Calculated properties

Calculations on a HfGa3/gallium nitride (000-1) stack with r²SCAN with HSE06 band edges (remark: this method failed its lab check) yield an E_c − E_F at the interface of 0.66 eV and an E_F − E_v at the interface of 2.49 eV.

Calculations on the tetragonal Ga2AsP(112) [zincblende (110)]/tetragonal AlGaAs2(112) [zincblende (110)] interface, lattice match 3 with r²SCAN+rVV10 with dielectric-dependent hybrid r²SCAN band edges (remark: not checked against measurements) yield a VBO (Ga2AsP relative to AlGaAs2) of 0.10 eV and a CBO (Ga2AsP relative to AlGaAs2) of 0.09 eV.

Calculations on a scandium dodecaboride/silicon(111) stack with r²SCAN with HSE06 band edges (remark: this method failed its lab check) yield an E_c − E_F at the interface of 0.08 eV and an E_F − E_v at the interface of 1.04 eV.

With r²SCAN+rVV10, we obtain for I4/mcm Co2B(110) on P63mc CdS(10-10) (remark: this method failed a lab check: work of separation) a W_sep of 2.18 J m⁻².

Calculations on the pyrochlore gadolinium stannate (110)/monoclinic hafnium trisulfide (001) interface with r²SCAN+rVV10 yield a W_sep of 0.34 J m⁻², a minimum interfacial distance of 2.87 Å and an interfacial dipole of 0.39 eV.

With r²SCAN, we obtain for Rh in Ti at 800 K a Gibbs energy of GB segregation of -0.628 eV, a most negative segregation energy of -0.770 eV and a change in crystal volume due to one solute atom of -4.959 Å³.

Calculations on the tetragonal tungsten monoboride (001)/orthorhombic diniobium carbide (100) interface with r²SCAN+rVV10 yield a W_sep of 4.42 J m⁻², a minimum interfacial distance of 2.13 Å and a contact potential difference of 1.17 eV.

Calculations on Pd in place of Ni at the interface of NiSi2(111) on Si(111), type B (1.95×10¹⁴ per cm²) with HSE (remark: another sort of site lies lower; an idealized interface; the same calculation in r2SCAN failed its lab check) yield an energy at the Ni site in the second atomic layer of NiSi2 relative to the main interface site of 0.00 eV and a site energy when replacing nickel in the interior of NiSi2, with the main interface site taken as zero of 0.24 eV.

With r²SCAN with hybrid band edges, we obtain for a gallium phosphide channel with an a-Ta2O5 dielectric (remark: a learned potential made the glass; this method failed its lab check) a conduction-band offset ΔE_c (barrier for electrons) of 0.711 eV and a valence-band offset ΔE_v (barrier for holes) of 2.731 eV.

With r²SCAN with HSE06 band edges, we obtain for a Ni4B3/β-Ga2O3(001) stack (remark: this method failed its lab check) an E_c − E_F at the interface of 0.74 eV and an E_F − E_v at the interface of 3.45 eV.

Calculations on a Ta2Ni/InAlAs2(001) stack with r²SCAN yield an interfacial energy of 0.68 J m⁻².

With r²SCAN+rVV10, we obtain for P63/mmc Co(10-10) on Pnma YCuS2(100) (remark: this method failed a lab check: work of separation) a W_sep of 1.55 J m⁻².

In experiments on Ir on Ga2O3 (β), the Schottky barrier for electrons is 1.29 eV (n-type, e-beam evaporated contact, ideality factor 1.45, I-V). Calculations on the interface between iridium(111) and gallium oxide (11−20) (corundum structure) with r²SCAN+rVV10 with HSE06 band edges yield an E_c − E_F at the interface of 1.38 eV.

With r²SCAN, we obtain for a-SiO2/largely crystalline HfO2 with a dipole layer of mixed oxide, 75% Ce plus 25% Sc (remark: a learned potential made the glass) a threshold-voltage change (ΔV_TH) of -0.376 V, an additional thickness of 2.740 Å and an E_form per cation w.r.t. crystalline oxide of 0.434 eV.

With r²SCAN with hybrid band edges, we obtain for amorphous DyLaO3 on monolayer MoS2 (remark: a learned potential made the glass; this method failed its lab check; 4f levels left out) a conduction-band offset ΔE_c (barrier for electrons) of 3.378 eV and a valence-band offset ΔE_v (barrier for holes) of -0.187 eV.

With r²SCAN, we obtain for a gallium nitride channel with an a-Y0.9La0.1O1.5 dielectric (remark: a learned potential made the glass) a density of the dielectric of 5.035 g cm⁻³ and an ion-clamped dielectric constant of the insulator of 3.780.